{"compound": "amorphous indium gallium zinc oxide with an atomic ratio of In:Ga:Zn = 1:2:1", "system": "O atom (bonded to 1 In, 2 Ga and 1 Zn; 2.54 Å from the defect) at interstitial H (charge +1; as a hydroxyl; nearest metals Zn at 2.3 Å, In at 2.4 Å, Ga at 2.6 Å, In at 2.6 Å and Ga at 2.8 Å)", "method": "r2SCAN meta-GGA", "remark": "such values missed their lab check; a learned potential made the glass", "quadrupole coupling C_Q of ¹⁷O [MHz]": 2.19, "field-gradient asymmetry η": 0.73}
{"compound": "amorphous In-Ga oxide (In:Ga = 3:1)", "system": "O atom (bonded to 4 In at 2.14 to 2.27 Å), defect-free, quenched sample 6", "method": "HSE06 on r2SCAN geometries", "remark": "such values missed their lab check; a learned potential made the glass", "quadrupole coupling C_Q of ¹⁷O [MHz]": -2.07}
{"compound": "amorphous InGaZnO4 generated with a cooling rate of 3 K/ps", "system": "O atom (bonded to 1 In and 2 Ga at 1.86 to 2.15 Å), defect-free, melt-quenched sample 6", "method": "r2SCAN meta-GGA", "remark": "such values missed their lab check; a learned potential made the glass", "quadrupole coupling C_Q of ¹⁷O [MHz]": 4.00, "field-gradient asymmetry η": 0.71}
{"compound": "amorphous In-Zn-O with In:Zn = 5:1", "system": "O atom (bonded to 3 In and 1 Zn; 2.83 Å from the defect) at interstitial H (charge -1; as H on metal; nearest metals Zn at 1.7 Å, In at 1.9 Å, In at 2.3 Å, In at 3.1 Å and In at 3.4 Å)", "method": "HSE06 on r2SCAN geometries", "remark": "such values missed their lab check; a learned potential made the glass; usually not the lowest form at this charge", "quadrupole coupling C_Q of ¹⁷O [MHz]": -1.73}